- KInO₂ [R3̄m], neutral Kᵢ, 28-atom host supercell, chemical potentials taken from the elemental phases: HSE06 hybrid DFT (remark: doubtful: it includes the strain energy of another functional's geometry) defect formation energy 5.3 eV
- TaNb₂As [I4̄], (100) facet, 10.3 Å thin film: r2SCAN meta-GGA avg. NN distance rNN 2.603 Å, geometric slab thickness excluding atomic radii 9.835 Å, shortest interatomic distance 2.544 Å
- InGaSe₂ [Pmma], Cd_In, site fraction 1/8: vdW-DF-C09 (remark: doubtful) M_tot per cell 0.000 μ_B, max. atomic spin moment ms 0.000 μ_B
- Sc₂SnN [R3̄m], (112̄0) facet, 4.9 Å thin film: r2SCAN meta-GGA avg. NN distance rNN 2.331 Å, geometric slab thickness excluding atomic radii 3.288 Å, shortest interatomic distance 2.065 Å
- GdSF [P4/nmm], neutral S vacancy, 24-atom cell, from the pure elements: SevenNet-0 (machine-learned potential) defect formation energy 3.6 eV
- Li2CrF6 [P42/mnm], neutral F vacancy (site 1 of 2), 36-atom cell, from the pure elements: HSE06 hybrid DFT (remark: doubtful: it includes the strain energy of another functional's geometry) defect formation energy 2.5 eV
- NaLaHf₂O₆ [Imm2], Nb_Hf, site fraction 1/8: r2SCAN meta-GGA cell parameter a 5.769 Å, lattice constant b 8.005 Å, lattice parameter c 5.717 Å, average distance from the impurity site to the 6 nearest atoms 2.049 Å, change in average atomic volume -0.522 %
- PdNiCu [I4mm], (110) surface, 5.6 Å film: r2SCAN meta-GGA avg. NN distance rNN 2.467 Å, geometric slab thickness excluding atomic radii 3.966 Å, shortest interatomic distance 2.426 Å
- SrYGa₄ [I4̄m2], La_Sr, site fraction 1/5: r²SCAN+SOC density of states N(E) averaged over approximately EF ± 0.4 eV 0.509 states/eV per atom
- PbCd₂SeTe₂ [Cm], (010) facet, 9.0 Å thin film: PET-OMat-S+D3(BJ) (machine-learned potential) γ_surf 0.3 J/m2
- La₆NbO₁₂ [R3̄], (112̄0) facet, 10.2 Å thin film: r²SCAN+D3(BJ)-ATM workfunction 4.2 eV
- Sc₅HfCu₄ [P4/mmm]: r2SCAN meta-GGA cell parameter a 3.215 Å, lattice parameter c 17.62 Å